[hybrid DFT (HSE06)] monoclinic hafnium oxide, pair made of an In substitutional on Hf and a Cu interstitial defect, charge +1, spin 1/2, about C1 symmetry, nucleus: Cu with 4 O at 1.90 to 1.93 Å, 1 In at 2.51 Å and 1 Hf at 2.58 Å, part of the defect and with the most spin: integrated spin magnetization in the atom's Voronoi volume = 0.650 electrons, integrated p spin density inside the atomic PAW sphere = -0.006 electrons, atomic d spin population ρd (PAW sphere) = 0.670 electrons
[PBEsol on HSE06 geometries] 3C-silicon carbide [F-43m], Zn substitutional on Si, 3C polytype, charge 0, spin 1, about C3v symmetry, nucleus: Si with 4 C at 1.87 to 1.90 Å, 1.87 Å from the atom with the most spin, mean of 6 alike: integrated spin magnetization in the atom's Voronoi volume = 0.013 electrons